DFT results

Within PBE, Gd2CO (space group I4_1/amd) is found to have an atomic volume of 16 Å^3/atom.
CdZnCl4 (space group Pmn21) was studied in r2SCAN+rVV10, where its magnetic moment per atom equals 0.0 μB/atom.
Zn2Eu2Sb2O (space group P-4m2) was studied in PBE, where its E_form equals -1.1 eV atom⁻¹.
Within r²SCAN, Be2Nb3TaB2 (space group Pmm2) is found to have a magnetic moment per atom of 0.0 μB/atom.